| Crystal | Symmetry | Method | Remark | ΔEf [eV/atom] |
|---|---|---|---|---|
| rhombohedral Ta4Se3S5 | No. 160 | TM | doubtful: it includes the strain energy of another functional's geometry | -1.0 |